Q: What does r²SCAN give for In3ScS6 (R-3) (-1% biaxial strain in the (10-10) plane)?
A: The ε_⊥ (normal to the (10-10) plane) is 0.994 %.